Simulation summary

According to r²SCAN on r²SCAN+rVV10 geometries, a C atom (in a molecule with no bond to the surface; bonded to 3 H and O; one of 2 alike) of intact adsorbed SiMe2(OMe)2 on α-cristobalite SiO2(101) with 4.9 single silanols per nm² (coverage 0.61 per nm²) has a Bader charge of C (ground state) of 0.43 e, a Bader charge of C (with the core hole, counting its charge) of -0.59 e, an adsorbate's gain of Bader electrons with the core hole (which overstates the charge transfer) of 0.06 and a range of the initial-state C 1s shifts over the like atoms (highest less lowest) of 0.12 eV.
According to r²SCAN on r²SCAN+rVV10 geometries, a C atom (in C10H14IrO4; bonded to H and 2 C; C-C 1.40 Å) of the adsorbed product of the step O-H* + Ir(acac)3 → O-Ir(acac)2* + Hacac on hydroxylated α-Al2O3(0001) termination with 15.3 μ-OH/nm² (areal coverage of 0.73 per square nanometer) (remark: the product may have lower forms) has a Bader charge of C (ground state) of 0.07 e.
At the r²SCAN on r²SCAN+rVV10 geometries level, a C atom (in C8H25HfN4; bonded to 3 H and N; C-N 1.48 Å; one of 4 alike) of reacted Hf(NMe2)4 (turned into C8H26HfN4O (with H2O from the slab, on Ge and O)) on OH- and H-passivated Ge(100)-2×1 (one of each per dimer, OH lining one side of the row and H the other) (areal coverage of 0.78 per square nanometer) (remark: other products may be lower) shows a Bader charge of C (ground state) of 0.29 e, a Bader charge of C (with the core hole, counting its charge) of -0.81 e, an adsorbate's gain of Bader electrons with the core hole (which overstates the charge transfer) of 0.20 and a range of the initial-state C 1s shifts over the like atoms (highest less lowest) of 0.29 eV.
According to r²SCAN on r²SCAN+rVV10 geometries, a C atom (bonded to 3 F and C; C-F 1.33 to 1.35 Å, C-C 1.53 Å) of intact adsorbed hexafluoroacetylacetone (enol) on clean Pt(111) (areal coverage of 0.94 per square nanometer) has a Bader charge of C (ground state) of 1.87 e, a Bader charge of C (with the core hole, counting its charge) of 0.88 e and an adsorbate's gain of Bader electrons with the core hole (which overstates the charge transfer) of 0.65.
At the r2SCAN meta-GGA level, the C_{i} defect in platinum dialuminide in #225 (another low-energy site, C takes the site of one Pt and kicks it out, C with 6 Al neighbors and 0.60 Å from the nearest ideal Pt site, host Pt off-lattice) shows a Bader charge of C of -2.90 e and a Bader volume of C of 21.9 Å³.
According to r²SCAN on r²SCAN+rVV10 geometries, a C atom (in CH3; bonded to 3 H, and to Si of the surface) of reacted AlMe3 (split into C2H6Al (on Si) and CH3 (on Si)) on clean Si(111) 2×2, adatom/rest-atom reconstructed (areal coverage of 0.65 per square nanometer) (remark: the real surface's full reconstruction is left out; other products may be lower) has a Bader charge of C (ground state) of -0.77 e, a Bader charge of C (with the core hole, counting its charge) of -1.39 e and an adsorbate's gain of Bader electrons with the core hole (which overstates the charge transfer) of 0.27.
According to r²SCAN on r²SCAN+rVV10 geometries, a C atom (bonded to 2 F, and to 2 Ru of the surface) of intact adsorbed CF2 on (0001) surface of ruthenium with every fcc hollow occupied by one hydrogen atom (areal coverage of 0.99 per square nanometer) (remark: at best metastable, as a reacted form is lower; a bond of the surface opens) has a Bader charge of C (ground state) of 0.96 e, a Bader charge of C (with the core hole, counting its charge) of 0.30 e and an adsorbate's gain of Bader electrons with the core hole (which overstates the charge transfer) of 1.06.
According to r2SCAN meta-GGA, an extra C atom in amorphous Ta4N5 (in one cell, at the most stable site, with nearby atoms Ta 2.11, Ta 2.18, Ta 2.22, Ta 2.24, Ta 2.26 Å away) (remark: a most stable site has a host atom moved to another place, and a lower one may have been missed; a learned potential made the glass) has a Bader charge of C of -1.83 e, a rough partial volume of C of 6.3 Å³ and a largest displacement of a host atom (one of N) of 2.41 Å.
According to r²SCAN on r²SCAN+rVV10 geometries, a C atom (bonded to 3 H and N) of intact adsorbed HNEtMe on clean Ir(111) (areal coverage of 0.98 per square nanometer) has a Bader charge of C (ground state) of 0.29 e, a Bader charge of C (with the core hole, counting its charge) of -0.81 e and an adsorbate's gain of Bader electrons with the core hole (which overstates the charge transfer) of 0.39.
According to r²SCAN on r²SCAN+rVV10 geometries, a C atom (bonded to 3 H and C; 2.9 Å above the adsorbate-free surface's top heavy atom; one of 2 alike) of intact adsorbed AlEt3 on clean GaAs(110) (areal coverage of 0.74 per square nanometer) (remark: partly dissociated, with a bond stretched by over 18%) has a Bader charge of C (ground state) of 0.09 e, a Bader charge of C (with the core hole, counting its charge) of -1.06 e, an adsorbate's gain of Bader electrons with the core hole (which overstates the charge transfer) of 0.14 and a range of the initial-state C 1s shifts over the like atoms (highest less lowest) of 0.11 eV.
According to r²SCAN on r²SCAN+rVV10 geometries, a C atom (in CHO; bonded to H and O, and to O of the surface) of reacted HCOOH (split into OH (on Zn) and CHO (on O and Zn)) on hydroxyl-terminated wurtzite ZnO(0001) with bridging OH at a surface density of 5.6 nm⁻² (areal coverage of 0.92 per square nanometer) (remark: the slab has an unscreened polarization field; other products may be lower; less sure, as electrons probably drifted into a level that the hole pulls down) has a Bader charge of C (with the core hole, counting its charge) of 0.46 e and an adsorbate's gain of Bader electrons with the core hole (which overstates the charge transfer) of 1.08.
According to r²SCAN on r²SCAN+rVV10 geometries, a C atom (bonded to 3 H and N; one of 2 alike) of intact adsorbed SiMe3(NMe2) on bare Cu2O(111) (coverage 0.81 per nm²) (remark: another termination may be more stable; the surface is metastable, as it has a lower form) has a Bader charge of C (ground state) of 0.26 e, a Bader charge of C (with the core hole, counting its charge) of -0.82 e, an adsorbate's gain of Bader electrons with the core hole (which overstates the charge transfer) of 0.17 and a range of the initial-state C 1s shifts over the like atoms (highest less lowest) of 0.11 eV.